compound; symmetry; theory; electronic density of states N(E_F) with SO coupling [per eV per atom]
tetragonal AuCo2La5; I4/mcm; DFT-r2SCAN; 0.79
hexagonal Hf3Pd2Zn3; P-62m; DFT-r2SCAN; 0.72